DFT (PBE) run on MoSe2, sheet, two layers, turned 180°, Se over a hollow finished: theoretical lowest direct bandgap = 1.494 eV
HSE06 hybrid DFT run on InS (indium monosulfide), two-dimensional structure, 2L, θ = 180°, S atop In finished: theoretical lowest direct bandgap = 2.339 eV
HSE06 hybrid DFT run on BiScSe2Te, two-dimensional structure, 2L, θ = 180°, Te atop Sc finished: theoretical VBM–CBM gap = 0.47 eV
r2SCAN meta-GGA run on NbS2, sheet, two layers, parallel, S over S finished: near-Fermi-level density of states (DOS, window half-width ≈ 0.2 eV) = 0.618 states/eV per atom
HSE06 hybrid DFT run on ordered In0.5Ga0.5S, two-dimensional structure, bilayer, 180° twist, S on top of S finished: theoretical VBM–CBM gap = 2.59 eV
PBE+D3(BJ) run on Bi2SeTe2, sheet, two layers, parallel, Te over Bi finished: theoretical VBM–CBM gap = 0.63 eV
DFT-LDA run on MoTe2 (molybdenum ditelluride), two-dimensional structure, two monolayers in the same orientation, tellurium above tellurium finished: electron affinity χ = 4.03 eV
DFT (PBE) run on RuCr2NbCN in Pm, (2,2) superlattice (remark: doubtful: a missing or small moment may come from starting with too little spin, or none) finished: near-Fermi-level density of states (DOS, window half-width ≈ 0.4 eV) = 0.689 states/eV per atom
DFT (PBE) run on fluorite-type nickel disilicide finished: near-Fermi-level density of states (DOS, window half-width ≈ 0.4 eV) = 0.295 states/eV per atom
r2SCAN meta-GGA run on Ga3In3P2As2Sb2 in Pmn2_1, (2,2) superlattice (remark: doubtful: the gap is so narrow that the bands may be inverted) finished: directional harmonic mean hole mass ⟨1/m_h*⟩⁻¹ = 0.066 m_0
AM05 run on cubic barium titanate finished: theoretical VBM–CBM gap = 1.68 eV; vs experiment: band gap 3.41 eV (thermal gap from high-temperature equilibrium conductivity (above 600 C), conductivity minimum vs PO2)
revPBE run on Al2AsBi in P-4m2 (remark: doubtful: it includes the strain energy of another functional's geometry) finished: ΔE_f = -0.15 eV per atom